First-principles data

[r2SCAN+rVV10] Ga1 S3 Si1 (P3̄1m): Vzz at the Ga nucleus = -0.72 ×10²¹ V/m², EFG asymmetry parameter η at the Ga site = 0.00, abs(CQ) for Ga = 2.96 MHz, highest ν_NQR(Ga) = 1.48 MHz, Vzz at the Si nucleus = -3.82 ×10²¹ V/m², EFG asymmetry parameter η at the Si site = 0.00
[r2SCAN] Cu1 Nb2 Pd9 (P4/mmm): Vzz at the Cu nucleus = 0.95 ×10²¹ V/m², EFG asymmetry parameter η at the Cu site = 0.00, abs(CQ) for Cu = 5.07 MHz, highest ν_NQR(Cu) = 2.54 MHz
[r2SCAN+rVV10] Tl2PbNpS4 (P2/m): Vzz at the Pb nucleus = 4.64 ×10²¹ V/m², EFG asymmetry parameter η at the Pb site = 0.09
[r2SCAN] In2 Na3 O6 Y1 (C2/m): Vzz at the Y nucleus = 6.75 ×10²¹ V/m², EFG asymmetry parameter η at the Y site = 0.07, Vzz at the In nucleus = 3.89 ×10²¹ V/m², EFG asymmetry parameter η at the In site = 0.08, abs(CQ) for In = 72.6 MHz, highest ν_NQR(In) = 12.1 MHz
[r2SCAN+U+rVV10] Al2 Cl6 I2 Mn1 (C2/m): Vzz at the Mn nucleus = -1.86 ×10²¹ V/m², EFG asymmetry parameter η at the Mn site = 0.42, abs(CQ) for Mn = 14.8 MHz, highest ν_NQR(Mn) = 4.30 MHz, Vzz at the Al nucleus = -1.88 ×10²¹ V/m², EFG asymmetry parameter η at the Al site = 0.33
[r2SCAN] Fe1 Ge1 Hf1 (Pnma): Vzz at the Ge nucleus = 3.50 ×10²¹ V/m², EFG asymmetry parameter η at the Ge site = 0.07, abs(CQ) for Ge = 16.6 MHz, highest ν_NQR(Ge) = 2.76 MHz
[r2SCAN] B1 Ir1 Sr1 (Cmce): Vzz at the Sr nucleus = -6.44 ×10²¹ V/m², EFG asymmetry parameter η at the Sr site = 0.32, abs(CQ) for Sr = 47.5 MHz, highest ν_NQR(Sr) = 7.85 MHz, Vzz at the B nucleus = -1.98 ×10²¹ V/m², EFG asymmetry parameter η at the B site = 0.97
[r2SCAN] Co6 In1 Y12 (Im3̄): Vzz at the In nucleus = 0.00 ×10²¹ V/m²
[r2SCAN] Ba2Cu6As3 (P-62m): Vzz at the Ba nucleus = 0.29 ×10²¹ V/m², EFG asymmetry parameter η at the Ba site = 0.00, abs(CQ) for Ba = 1.68 MHz, highest ν_NQR(Ba) = 0.838 MHz, Vzz at the As nucleus = 4.43 ×10²¹ V/m², EFG asymmetry parameter η at the As site = 0.28
[r2SCAN] Sc4RhAg2In (R-3m): Vzz at the Rh nucleus = 5.65 ×10²¹ V/m², EFG asymmetry parameter η at the Rh site = 0.00, Vzz at the Ag nucleus = -0.31 ×10²¹ V/m², EFG asymmetry parameter η at the Ag site = 0.00, Vzz at the In nucleus = -4.74 ×10²¹ V/m², EFG asymmetry parameter η at the In site = 0.00
[r2SCAN] FeB-type TiSi (Pnma): Vzz at the Ti nucleus = 0.71 ×10²¹ V/m², EFG asymmetry parameter η at the Ti site = 0.86, abs(CQ) for Ti = 4.24 MHz, highest ν_NQR(Ti) = 0.835 MHz, Vzz at the Si nucleus = -1.27 ×10²¹ V/m², EFG asymmetry parameter η at the Si site = 0.43
[r2SCAN] Mn1 S3 Tl1 Zr1 (Cmcm): Vzz at the Zr nucleus = 1.85 ×10²¹ V/m², EFG asymmetry parameter η at the Zr site = 0.69, abs(CQ) for Zr = 7.85 MHz, highest ν_NQR(Zr) = 2.19 MHz
[r2SCAN+rVV10] La4 N2 S1 Te2 (C2/m): Vzz at the S nucleus = -2.03 ×10²¹ V/m², EFG asymmetry parameter η at the S site = 0.61, abs(CQ) for S = 3.40 MHz, highest ν_NQR(S) = 1.80 MHz
[r2SCAN] Ba1 Rh4 Sn6 (I4̄2m): Vzz at the Ba nucleus = 14.7 ×10²¹ V/m², EFG asymmetry parameter η at the Ba site = 0.00, abs(CQ) for Ba = 83.9 MHz, highest ν_NQR(Ba) = 42.0 MHz, Vzz at the Rh nucleus = -4.60 ×10²¹ V/m², EFG asymmetry parameter η at the Rh site = 0.88
[r2SCAN+rVV10] Ni1 S3 Sn1 Zr1 (Cmcm): Vzz at the Ni nucleus = -0.89 ×10²¹ V/m², EFG asymmetry parameter η at the Ni site = 0.26, abs(CQ) for Ni = 3.49 MHz, highest ν_NQR(Ni) = 1.76 MHz, Vzz at the Zr nucleus = -4.94 ×10²¹ V/m², EFG asymmetry parameter η at the Zr site = 0.29
[r2SCAN+rVV10] La4Bi4O3S8F (I-42m): Vzz at the La nucleus = 11.1 ×10²¹ V/m², EFG asymmetry parameter η at the La site = 0.49, abs(CQ) for La = 55.2 MHz, highest ν_NQR(La) = 11.5 MHz, Vzz at the Bi nucleus = -20.2 ×10²¹ V/m², EFG asymmetry parameter η at the Bi site = 0.00